a Zr<sub>5</sub>Sn<sub>3</sub>Si(0001) slab (P6<sub>3</sub>/mcm) was studied in r2SCAN (remark: on (0001), next to Zr), where its activation barrier E<sub>a</sub> for dissociative adsorption of CH<sub>4</sub>(g) calculated with the r2SCAN functional equals 0.163 eV, its r2SCAN activation energy for dissociation of adsorbed CH<sub>4</sub> equals 0.49 eV, its r2SCAN saddle-point energy for CH<sub>4</sub> dissociation equals 0.16 eV and its r2SCAN energy of CH<sub>4</sub> fragments coadsorbed on neighboring sites equals -0.82 eV.
Within r2SCAN+rVV10, LiSiF5 (P-1) is found to have a crystal density of 2.98 g/cm³, a formation energy ΔE<sub>cp</sub> relative to the most competing phases of 31 meV per atom and a crystal binding energy relative to isolated atoms of 4.94 eV atom⁻¹.
Within r2SCAN, Mg8Hg3PdS12 (P1) is found to have a crystal density of 3.83 g/cm³, a formation energy ΔE<sub>cp</sub> relative to the most competing phases of 107 meV per atom and a crystal binding energy relative to isolated atoms of 3.39 eV atom⁻¹.
titanium monosulphide (TiS) (P-6m2) was studied in LDA, where its modulus of rigidity equals 117 GPa and its Young's modulus E equals 284 GPa.